InAlMgS4 (space group Imma)
functional: RPBE
volume: 21.9 Å^3/atom

Sn4Cu(110) slab (space group Ccce), 11.1 Å film
functional: DFT-LDA
work function φ: 4.39 eV

SnSi5C6 (space group Cm)
functional: SCAN
remark: doubtful: it includes the strain energy of another functional's geometry
enthalpy of formation: -0.06 eV per atom

ZnCu6 (space group C2/m)
functional: DFT (PBEsol)
enthalpy of formation: -0.03 eV per atom

W2TaN3 (space group R32), neutral vacant tantalum site, 24-atom cell
functional: DFT (r2SCAN)
N(E) within ~0.4 eV of E_F: 0.304 states/eV per atom

orthorhombic PtSi (space group Pnma), (001) surface, 9.0 Å film
functional: DFT (PBE)
⟨d_NN⟩: 2.422 Å
distance between the top and bottom atomic planes of the slab: 8.043 Å
smallest interatomic separation: 2.390 Å

ordered LaNiGa1.5Al0.5(100) slab (space group Cmmm), 10.6 Å film
functional: PW91
remark: doubtful: it includes the strain energy of another functional's geometry
surface energy per unit area: 1.32 J/m2

L10 PdAu (space group P4/mmm)
functional: DFT (r2SCAN)
remark: doubtful
N(E) within ~0.4 eV of E_F: 0.665 states/eV per atom

MnP-type NiSi (space group Pnma), (100) surface, 5.1 Å film
functional: WC
work function φ: 4.81 eV
experiment: NiSi (Pnma): work function 4.84 eV (approximate value)

Pt2VSe6 (space group C2/m), 2D slab, 2 layers
functional: PBE+D3(BJ)
remark: doubtful: the cells may differ in a second way, such as a distortion that only some of them made, so their differences needn't come from the stated change
⟨d_NN⟩: 2.476 Å
height difference Δz between the highest and lowest atoms: 8.720 Å
mean interlayer spacing ⟨d⟩: 5.391 Å

SnMg2S3(10-10) slab (space group P-3m1), 9.8 Å film
functional: r2SCAN+D3(BJ)
ionization energy: 4.30 eV

dicopper tin trisulfide(010) slab (space group Cc), 5.7 Å film
functional: SCAN
CBM depth below vacuum: 4.99 eV

In4Ni(110) slab (space group Ccce), 10.9 Å film
functional: PET-OMat-S (machine-learned potential)
surface energy per unit area: 0.55 J/m2

Mg2Cd2STe3 (space group Pmm2), Ga substituting for Cd (next to 4 Te), 1 in 8
functional: DFT (r2SCAN)
remark: doubtful
net spin magnetic moment per cell: 0.495 μB
largest local spin magnetic moment μ_spin: 0.132 μB

FeCdO2 (space group R-3m), nitrogen replacing oxygen, 25% N
functional: DFT (PBE)
⟨d_NN⟩ (dopant site, 6-fold coordination): 2.242 Å
relative variation of the volume per atom: -1.639 %

GaIn3N3As(11-20) slab (space group P3m1), 5.4 Å film
functional: DFT (PBEsol)
ionization energy: 4.82 eV